C<sub>7</sub>H<sub>5</sub>NO<sub>4</sub> in P-1, triclinic by r2SCAN+rVV10 => formation energy per atom -0.3 eV per atom
YCoAl in Pnma by r2SCAN => bare plasma frequency ω<sub>pl</sub> 2.03 eV, RMS Fermi velocity 2.00 ×10⁵ m/s, bulk resistivity × electron mean free path 26.5 ×10⁻¹⁶ Ω m², minimum plasma frequency 1.91 eV, max. plasma freq. 2.15 eV, resistivity × MFP along the best axis 23.7 ×10⁻¹⁶ Ω m²
Y<sub>2</sub>La<sub>2</sub>Ca<sub>3</sub> in Cmmm, orthorhombic by r2SCAN => volume 39 Å3/atom
Zn<sub>2</sub>Pd<sub>4</sub>Zr<sub>3</sub> in C2/m, monoclinic by r2SCAN (remark: elastically unstable) => 44 component of the elastic stiffness tensor in Voigt notation -10.9 GPa, 55 component of the elastic stiffness tensor in Voigt notation 18.8 GPa, 66 component of the elastic stiffness tensor in Voigt notation 47.8 GPa, 15 component of the elastic stiffness tensor in Voigt notation 12.7 GPa, 25 component of the elastic stiffness tensor in Voigt notation -1.5 GPa, 35 component of the elastic stiffness tensor in Voigt notation 0.1 GPa
Fe2As3Se in Pm by r2SCAN => 46 component of the elastic stiffness tensor in Voigt notation 0.5 GPa
Tl3Np2TiS6 in C2/m by r2SCAN => conduction-band density-of-states effective mass 1.5 mₑ, electron effective density of states (Nc) at room temperature 4.8e+19 cm⁻³, gap to the next-higher conduction band in the same spin channel 0.10 eV, energy offset to the CBM of the other spin channel 0.41 eV, m<sub>h</sub> 2.2 mₑ, density-of-states mass m<sub>d</sub>* for holes 1.8 mₑ
K<sub>2</sub>GeSeS<sub>2</sub> in P-1, triclinic by r2SCAN+rVV10 => electron band mass 1.50 mₑ
C24H32N2O4 in P-1 by r2SCAN+rVV10 => ΔE<sub>hull</sub> 160 meV/atom, energy of cohesion 4.72 eV per atom, calculated density 1.33 g/cm³
Pd3Ag4Au4 in Amm2 by r2SCAN => average atomic basin volume of palladium from Bader analysis 16.3 Å³, average atomic basin volume of silver from Bader analysis 16.4 Å³, average atomic basin volume of gold from Bader analysis 19.6 Å³
HfFr<sub>2</sub>Se<sub>3</sub> in Cmcm, orthorhombic by r2SCAN+rVV10 => computed bandgap 1.9 eV
Pd<sub>2</sub>CaSiAs in I4mm, tetragonal by r2SCAN => ε<sub>2</sub> at 3 eV excluding the intraband (Drude) term 10, ε<sub>2</sub> at 5 eV excluding the intraband (Drude) term 5.8
Fe<sub>2</sub>Ba<sub>2</sub>NaN<sub>3</sub> in C2/c, monoclinic by r2SCAN => V<sub>zz</sub>(Na) -3.97 ×10²¹ V/m², asymmetry parameter of the electric field gradient at Na 0.10, magnitude of the Na quadrupole coupling constant 9.99 MHz, highest-frequency Na NQR line 5.01 MHz, V<sub>zz</sub>(Ba) -13.2 ×10²¹ V/m², asymmetry parameter of the electric field gradient at Ba 0.38
TaZr<sub>5</sub>N<sub>6</sub> in C2/m, monoclinic by r2SCAN => zirconium 4d occupation number per atom 2.5, occupied Zr 4d band centre relative to E<sub>F</sub> -4.40 eV, tantalum 5d occupation number per atom 3.3, occupied Ta 5d band centre relative to E<sub>F</sub> -4.32 eV, nitrogen 2p occupation number per atom 4.1, occupied N 2p band centre relative to E<sub>F</sub> -5.63 eV
Ir<sub>4</sub>FeTi<sub>5</sub> in P4/mmm, tetragonal by r2SCAN => mean atoms-in-molecules (AIM) charge on Ti 1.48 e, mean atoms-in-molecules (AIM) charge on Fe -1.15 e, mean atoms-in-molecules (AIM) charge on Ir -1.57 e
Cd<sub>2</sub>RbCl<sub>5</sub> in Cmcm, orthorhombic by r2SCAN+rVV10 => rubidium 4p occupation number per atom 6.0, band center ε_4p − E<sub>VBM</sub> of occupied Rb states -8.62 eV, cadmium 4d occupation number per atom 10, band center ε_4d − E<sub>VBM</sub> of occupied Cd states -6.83 eV, chlorine 3p occupation number per atom 5.7, band center ε_3p − E<sub>VBM</sub> of occupied Cl states -1.57 eV
orthorhombic MgB<sub>12</sub>C<sub>2</sub> by r2SCAN => average atomic basin volume of magnesium from Bader analysis 5.2 Å³, average atomic basin volume of boron from Bader analysis 6.6 Å³, average atomic basin volume of carbon from Bader analysis 12.1 Å³
BaGeSb in P-6m2, hexagonal by r2SCAN+rVV10 => σ<sub>abs</sub>/V for a small spherical nanoparticle in water at λ = 400–700 nm 11 μm²/μm³, σ<sub>abs</sub>/V for a small spherical nanoparticle in water at λ = 700–1350 nm 12 μm²/μm³
RaP3 in P21/c by r2SCAN+rVV10 => phosphorus 3p occupation number per atom 3.8, band center ε_3p − E<sub>VBM</sub> of occupied P states -3.35 eV
Ir<sub>5</sub>NiLa<sub>8</sub> in I-4, tetragonal by r2SCAN => volume 26 Å3/atom
CuMnO3 in P-1 by r2SCAN+U => ΔE<sub>hull</sub> 11 meV/atom, calculated density 5.71 g/cm³
cubic SnP<sub>2</sub>O<sub>7</sub> in Pa-3, cubic by r2SCAN => Pugh's ratio B/G 4.90, speed of sound (longitudinal) 6.59 km s⁻¹, S-wave velocity V<sub>S</sub> 2.64 km s⁻¹, mean sound velocity v<sub>m</sub> 2.99 km s⁻¹, T<sub>D</sub> 368 K, minimum lattice thermal conductivity 1.1 W/m·K
Li2InAlF6 in Imm2 by r2SCAN with spin–orbit coupling => SOC-induced valence-band spin splitting 0.00 meV, conduction-band spin splitting Δ<sub>c</sub> 0.00 meV, linear spin-splitting coefficient of the conduction band 0.10 eV Å
BaRu2Ga2C in P4/mmm by r2SCAN => bare plasma frequency ω<sub>pl</sub> 3.29 eV, RMS Fermi velocity 5.30 ×10⁵ m/s, bulk resistivity × electron mean free path 25.3 ×10⁻¹⁶ Ω m², minimum plasma frequency 3.24 eV, max. plasma freq. 3.39 eV, resistivity × MFP along the best axis 24.9 ×10⁻¹⁶ Ω m²
Rh<sub>4</sub>Mg<sub>8</sub>Ca in I4/mmm, tetragonal by r2SCAN => bare plasma frequency ω<sub>pl</sub> 4.32 eV, RMS Fermi velocity 6.04 ×10⁵ m/s, bulk resistivity × electron mean free path 17.2 ×10⁻¹⁶ Ω m², minimum plasma frequency 3.45 eV, max. plasma freq. 4.70 eV, resistivity × MFP along the best axis 14.8 ×10⁻¹⁶ Ω m²